Simulation summary

r²SCAN+rVV10 gives H at an interstitial site near the interface between the MoS2 monolayer and its amorphous SiO2 overlayer (0.4 Å into monolayer MoS2 from interface 1, bonded to 1 O in charge state +1 and to 1 H in charge state -1) (remark: one site in one model; includes a wider rearrangement of the stack; the defect moves or rebonds away from this site; its depth differs with its charge; the same calculation in HSE06 missed its lab check) a (+1/-1) charge transition level above the VBM of monolayer MoS2 of 1.30 eV.
r²SCAN molecular dynamics predicts that the recoil ejection of In from the surface of bare InAs(110) slab (outward normal impulse on the indium atom, bound to the surface via 3 arsenic neighbors and recessed 0.72 Å from the highest atom, recoil energy 6.49 eV, one trajectory in a 1.57 nm² cell at 0 K) has a magnetization integrated over the atomic spheres of the In at 139.29 fs of 0.01 Bohr magnetons, a magnetization integrated over the atomic spheres of the In at 162.51 fs of 0.00 Bohr magnetons, a magnetization integrated over the atomic spheres of the In at 193.27 fs of 0.00 Bohr magnetons and a magnetization integrated over the atomic spheres of the In at 227.64 fs of 0.08 Bohr magnetons.
r²SCAN+rVV10//rev-vdW-DF2 gives the reaction CHCHC* → CHC* + CH* on Ni-terminated δ-Ni2Si(100) (axes b < a < c) precovered with 15.3 Si per nm² (slab cell with a surface area of 1.05 nm²) (remark: not checked against measurements) a reaction energy with each species adsorbed separately of -0.12 eV.
harmonic transition-state theory on r²SCAN+rVV10//rev-vdW-DF2 gives N2O(ads) → N2(ads) + O(ads) on MeCp-covered Ru(0001) (1.9 MeCp/nm²) (slab cell with a surface area of 1.59 nm²) (remark: the same calculation in rev-vdW-DF2 missed its lab check on clean surfaces' barriers) a base-10 logarithm of the forward reaction rate constant in s⁻¹ at 200 °C of 11.1, a base-10 logarithm of the forward reaction rate constant in s⁻¹ at 300 °C of 11.4, a base-10 logarithm of the forward reaction rate constant in s⁻¹ at 400 °C of 11.7, a log10 of the reverse rate coefficient in s⁻¹ per surface site at 300 °C, for unit coverages of the reacting species of -14.2 and a log10 of the reactive sticking coefficient at 300 °C, neglecting site blocking by the layer of 0.0.
r²SCAN+rVV10 gives perovskite BaTiO3 with 6 Ba replaced by Sr and 6 Ti by Hf in a supercell of 8 formula units (single quasirandom supercell relaxed to zero stress, Cc, pseudocubic axes ordered a ≤ b ≤ c) (remark: not checked against measurements) a lattice parameter a of 4.056 Å, a cell length b of 4.056 Å, a c of 4.066 Å, a volume per formula unit of 66.89 Å3 and a max(abs(α − 90°), abs(β − 90°), abs(γ − 90°)) of 0.1 degrees.
harmonic transition-state theory on rev-vdW-DF2 predicts that the reaction Mo(C6H6)2* → Mo(cyclo[CCHCHCHCHCH])(C6H6)* + H* on CO-precovered Mo(110), CO density 9.1 nm⁻² (slab cell with a surface area of 1.75 nm²) (remark: this method missed its lab check on clean surfaces' barriers; the barrier may be too low, as DFT didn't follow the whole path; any barrier to entering the layer is left out; DFT didn't follow the whole path; may be too fast, as any rise to the separated fragments isn't counted) has a log10 of the reactive sticking coefficient at 300 °C, neglecting site blocking by the layer of 0.0.
HSE06 predicts that arsenic vacancy near the HfO2/GaAs(110) interface (7.1 Å into the GaAs from interface 1, the upper (110) face of GaAs against HfO2, at a site bonded to 4 Ga, Fermi level at the VBM of GaAs, against grey As) (remark: one site in one model; the defect moves or rebonds away from this site; not checked against measurements) has a ΔEf, charge state -2 of 5.51 eV and a ΔEf, charge state -3 of 6.22 eV.
HSE06 ΔSCF on r²SCAN geometries predicts that Si on Zr's site next to a vacancy of O in monoclinic ZrO2 (P21/c) (charge 0, on the O site with 3 Zr at 2.05 to 2.16 Å, atom: O with 1 Si at 1.69 Å and 2 Zr at 2.14 to 2.22 Å, 1.7 Å from the defect) (remark: such values missed their lab check) has an O 1s XPS chemical shift vs. the equivalent site in the defect-free crystal of 0.51 eV and an O 1s BE shift referenced to the mean over O sites in the pristine host of 0.27 eV.
HSE06 on r²SCAN geometries gives a Ga atom (bonded to 4 O; to 5 O without the defect; 2.13 Å from the defect) at an O vacancy holding one H (charge +1; as H on metal; the missing O was bonded to 3 Ga; nearest metals Ga at 1.8 Å, Ga at 2.1 Å, Ga at 2.4 Å, Ga at 3.2 Å and Ga at 3.5 Å) in amorphous Ga2O3 (remark: such values missed their lab check; a learned potential made the glass) a ⁷¹Ga quadrupole coupling constant (C_Q) of 19.0 MHz.
r²SCAN gives La on Ti's site in a stack of monoclinic HfO2(010) between TiN(001) electrodes with 7.5 more O per nm² (in the electrode's outer plane at interface 1, at a site bonded to 5 N + 1 O, 9.4×10¹³ per cm²) (remark: one site in one model; only its sign was checked against measurements) a ΔΦB,n (> 0 when the effective work function increases) of -0.02 eV.
GGA-PBEsol predicts that interfacial Cl in the Ru(0001)/β-Si3N4(0001) coincidence-lattice supercell (area per solute 1.58 nm², supercell with 25:3 surface cells, rotation angle 30°, in-plane strains in Si3N4 of 2.6% and 2.6%) (remark: not checked against measurements; an idealized interface, with no sites tried inside the Si3N4) has a min E_seg vs. substitutional solute in bulk Ru (E_seg < 0: segregation favored) of -3.40 eV.
RPBE on r²SCAN geometries predicts that a chromium-on-silicon substitution in titanium monosilicide (TiSi) (Pnma) (remark: not checked against measurements) has a heat of solution of chromium (references: bulk Cr and bulk Si) of 2.31 eV.
RPBE//rev-vdW-DF2 gives HCOOH adsorbed on Rh(211) precovered with 2.8 CH2CHCH2 per nm² (1.07 nm² cell) (remark: the same calculation in rev-vdW-DF2 missed its lab check on clean surfaces) a ΔE_ads (negative for stable adsorption) of 0.36 eV and a ΔE_ads relative to the clean surface (positive = weaker adsorption) of 0.74 eV.
PW6B95-D3(BJ)//ωB97X-D3(BJ) gives the reactant complex (RC) of the oxidative addition Pt(CH3)2(CO)(g) + SiH2Cl2(g) → Pt(SiH2Cl)(CH3)2Cl(CO)(g) (singlet state) (remark: not checked against measurements) a ΔH(298 K) relative to separated reactants of -80.3 kJ/mol.
HSE06+D3(BJ) gives a single O vacancy near where noncrystalline Al2O3 meets the (001) face of SnO (at a depth of 4.9 Å in amorphous Al2O3 from interface 2, 3-fold coordinated by Al) (remark: one site in one model) a total spin magnetization in charge state 0 of 0.00 Bohr magnetons and a d_min(Al–Al) across the vacancy, q = 0 of 2.85 Å.
HSE06 on r²SCAN geometries predicts that an O atom (bonded to 4 In at 2.16 to 2.26 Å) in amorphous In2O3 (melt-quench model no. 6, without defects) (remark: such values missed their lab check; a learned potential made the glass) has a ¹⁷O quadrupolar coupling constant C_Q of 0.98 MHz.
r²SCAN+rVV10 predicts that a top Al atom (originally bonded to 3 O and 3 F) carrying 1 NH2 (the surface has 1 F fewer) on F-terminated α-Al2O3(0001) (15.3 F/nm²) (1.37 nm² slab cell) has an Al Bader charge of 2.60 e, a net Bader charge of all ligands of -0.79 e, an outward shift of the Al atom of 0.04 Å, a minimum Al-surface bond length of 1.77 Å and a number of surface bonds retained by the Al atom of 5.
ωB97M-V/SMD//B3LYP-D4 gives the first transition state in the aqueous cleavage of the In-As bond of In(OH)2(H2O)-AsH2 (a cluster model of InAs) by acetic acid (3 further explicit waters, etchant at 1 mol/L, a path on which the metal first binds the new group; at this point: In-O forms) an IAO charge on the leaving As of -0.16 e and a WBI(In–O, forming) of 0.12.
HSE06 ΔSCF on r²SCAN geometries predicts that an O atom (neighbours Zn at 1.95 Å (which has 4 O), In at 2.18 Å (5 O), In at 2.20 Å (4 O), In at 2.20 Å (5 O); 2.47 Å from the defect) at interstitial H (charge -1; as H on metal; nearest metals In at 1.9 Å, In at 2.0 Å, Zn at 2.5 Å, In at 3.0 Å and In at 3.6 Å) in a-In–Ga–Zn–O with cation ratio In:Ga:Zn = 10:1:1 (remark: not checked against measurements; a learned potential made the glass; usually not the lowest form at this charge; without the cell's charged background, about 0.2 eV higher per unit of positive charge) has a ΔEB(O 1s) with respect to the pristine-film O average of -0.28 eV.
RPBE on rescaled r²SCAN geometries predicts that F trapped at a vacancy of Zr in ZrC (Fm-3m) (F next to 5 Zr and 2 C, host C displaced off the lattice sites) (remark: not checked against measurements; the lone vacancy reconstructs, with host C displaced off the lattice sites) has a binding energy Eb between the vacancy and the F interstitial (zero-point vibrations omitted, positive if binding is favourable) of 4.16 eV and a F–vacancy binding energy (relative to interstitial F, positive for attraction, with r2SCAN ZPE correction) of 4.16 eV.
HISS predicts that an interstitial fluorine atom complexed with the gallium vacancy in wurtzite gallium mononitride (P6_3mc) (spin-polarized, total moment 2 μB at charge state 0 and 1 μB at charge state -1) (remark: the same atoms are lower as another defect; the spin is unsure; such values missed their lab check) has a FWHM at 0 K of the luminescence from electron capture by a centre of charge 0 of 0.44 eV and a PL FWHM (0 K, hole capture, initial charge -1) of 0.43 eV.
PBE0-D3(BJ)/SMD//B3LYP-D4 predicts that HCl-mediated Ge–O bond cleavage in Ge(GeH3)2(OH)–OGeH3 in water, a cluster model of germanium's native oxide (with 3 extra water molecules treated explicitly, 1 mol L⁻¹ preassembled etchant, via an associative pathway) (remark: this method missed its lab check) has a Gibbs free energy of association of the separated reactants into the reactant complex at 25 °C of 3.9 kJ/mol, a Gibbs free energy of the first transition state (Ge-Cl bond formation and H transfer) relative to the separated reactants at 25 °C of 19.9 kJ/mol, a Gibbs free energy of the intermediate (adduct) relative to the separated reactants at 25 °C of 11.1 kJ/mol and a Gibbs energy ΔG of the post-reactive complex relative to the reactants at infinite separation (25 °C) of -7.6 kJ/mol.
rev-vdW-DF2 gives the band of the skeletal bend at C bonded to Mo and O (mixed with the skeletal bend at Mo bonded to three Al and five C; the 3rd highest in wavenumber of 4 such; 2 modes per cell) at the reacting site after the step Mo(CO)6 → Mo(CO)5* + CO* on clean Al(111) (1.1 nm² per periodic cell) (remark: such values missed their lab check in r2SCAN+rVV10; the product may have lower forms) a harmonic band position averaged over modes with intensities as weights of 364 cm⁻¹.
rev-vdW-DF2 with HSE06 band edges predicts that Pd on Zr's site in HfZrO4 (Cmmm) (with the pure elements as reservoirs) (remark: not checked against measurements) has a formation energy for EF in the middle of the band gap of 9.79 eV and a most stable charge state with the Fermi level at midgap of -1 e.
r²SCAN+rVV10 gives the band of the symmetric C-H stretch of CH3 bonded to C (2 modes per cell) at the reacting site before the step O-SiH2(NEt2)* + H2O → O-SiH2(OH)* + HNEt2 (earlier: SiH2(NEt2)2 binds at O-H and loses NEt2 as HNEt2) on amorphous InGaZnO4 with 6.9 OH per nm² (1.2 nm² cell) (remark: such values missed their lab check in r2SCAN+rVV10; one small patch, and a learned potential made the glass) a harmonic band position averaged over modes with intensities as weights of 3017 cm⁻¹, a 0→1 transition wavenumber (Morse oscillator estimate) of 2890 cm⁻¹ and an ω_harm (D in place of H) of 2167 cm⁻¹.
HSE06 gives the tin vacancy complexed with a tantalum-on-tin substitution in tetragonal rutile tin(IV) oxide (charge -2, spin 1/2, about C1 symmetry, nucleus: O with 2 Sn at 2.07 to 2.10 Å, with the most spin) a principal component of A(¹⁷O) with the smallest absolute value of 81.6 MHz, a ¹⁷O principal hyperfine coupling constant (middle by magnitude) of 85.7 MHz, a ¹⁷O principal hyperfine coupling constant (largest in magnitude) of -317 MHz and an A_iso^core(¹⁷O) of 114 MHz.
harmonic transition-state theory on RPBE//rev-vdW-DF2 predicts that Ru(OH)* + H* → Ru* + H2O* over the Al/Ru-terminated RuAl (110) surface (remark: the saddle is only one stage's, and another may be higher; DFT didn't follow the whole path) has a log10(kf/s⁻¹) at 200 °C, per site at unit coverages of -3.4, a log10(kf/s⁻¹) at 300 °C, per site at unit coverages of -0.7, a log10(kf/s⁻¹) at 400 °C, per site at unit coverages of 1.2 and a log10 of the reverse rate coefficient in s⁻¹ per surface site at 300 °C, for unit coverages of the reacting species of 8.9.
transition-state theory on RPBE//r²SCAN+rVV10 predicts that the etch step (*Si)(*SiH)2Si• + COF2(g) → (*Si)(*SiH)2SiF + COF(g) (the dangling bond taking F from COF2) on H/Si(110) at a coverage of one H on every top-layer Si atom (A_cell = 1.25 nm²) (remark: r2SCAN+rVV10 missed its lab check on barriers; semilocal DFT tends to lower or remove radicals' barriers) has a log base 10 of the number of barrier crossings per second per open site from the gas at 25 °C and 1 Torr of -16.6, a log base 10 of the number of barrier crossings per second per open site from the gas at 250 °C and 1 Torr of -8.3 and a log base 10 of the number of barrier crossings per second per open site from the gas at 600 °C and 1 Torr of -3.6.
r²SCAN on HSE06 geometries gives a nitrogen-on-oxygen substitution complexed with an indium-on-hafnium substitution in monoclinic hafnium(IV) oxide (q = +1, S = 1/2, 3-fold coordinated O site with a mean Hf–O distance of 2.08 Å, approximate C1 symmetry) a total hafnium spin population of 0.01 electrons, a total indium spin population of 0.00 electrons, a total nitrogen spin population of 0.77 electrons and a total oxygen spin population of 0.23 electrons.
HSE06-D3(BJ)//r²SCAN+rVV10 gives the reaction Ti(OiPr)4 → Ti(OiPr)3* + OiPr* (dissociative adsorption) on bare TiO2(101) (anatase) (in-plane supercell area 1.16 nm²) (remark: not checked against measurements) an E_ads of the unreacted molecule (negative = bound) of -2.75 eV, a reaction energy with the separated reactants as the zero of energy, to the product of -2.99 eV and a reaction energy at the most stable site found, from separated reactants to product of -3.29 eV.
rev-vdW-DF2//r²SCAN+rVV10 gives MeOH adsorbed on bare rutile GeO2(110) (0.93 intact molecules per nm²) (remark: depends on the slab's thickness) a binding energy to the surface (negative if bound) of -1.52 eV.
r²SCAN on r²SCAN+rVV10 geometries predicts that a surface Pd atom (bonded to 9 Pd, and to Mo of the adsorbate; 0.1 Å above the adsorbate-free surface's top heavy atom) beside intact adsorbed MoO2Cl2 on clean Pd(111) (at a coverage of 0.95/nm²) (remark: at best metastable, as a reacted form is lower) has a ground-state q_Bader(Pd) of -0.21 e and a Bader charge on Pd in the core-hole state, including the charge of the hole of -0.01 e.